| Compound | Space group | Case | Method | Remark | Result |
|---|---|---|---|---|---|
| baddeleyite (zirconia) | - | Si–O complex ($\mathrm{Si_{Zr}}$–$\mathrm{O_{i}}$), charge 0, atom: Zr with 8 O at 2.07 to 2.44 Å, 2.4 Å from the defect | PBEsol ΔSCF on r2SCAN geometries | such values missed their lab check, which had only other elements | core-level Zr 3d binding-energy shift (relative to the perfect crystal) -0.04 eV |
| HfZrO4 | Pc | interstitial H next to interstitial H, polar orthorhombic phase, Hf and Zr in alternate (001) planes, charge -2, atom: Zr with 2 H at 1.91 to 1.96 Å and 7 O at 2.09 to 2.75 Å, 1.9 Å from the defect | r2SCAN ΔSCF | such values missed their lab check, which had only other elements | core-level Zr 3d binding-energy shift (relative to the perfect crystal) -0.73 eV; initial-state part of the Zr 3d shift (relative to the perfect crystal) -0.38 eV; final-state (screening) part of the Zr 3d shift (relative to the perfect crystal) -0.35 eV |
| all-amorphous ZrO$_{2}$-on-Al$_{2}$O$_{3}$ stack | - | Zr atom (bonded to 7 O at 2.04 to 2.31 Å; 2.9 Å from the defect's centre; 3.1 Å into the amorphous ZrO2 from the interface) at an O vacancy (charge +1; spin moment 1 μB; 1.7 Å into the amorphous ZrO2 from the interface) in a stack | HSE06 ΔSCF | atoms' shifts narrowly missed their lab check; one small model of the interface; the mean of any spin-split line; includes a wider rearrangement of the stack; the carrier is trapped on other atoms nearby; includes a move of the unpaired electrons, which photoemission may not show | core-level Zr 3d binding-energy shift (relative to the same atom without the defect) -0.85 eV |